Computed values

crystal  space group  theory  refractive index  optical birefringence
Mg2WRe2O12  Pbcn  r²SCAN, of the electrons alone, at long wavelengths  1.608  0.013
monoclinic AgInPb2S4  C2/m  r²SCAN, of the electrons alone  3.267  0.177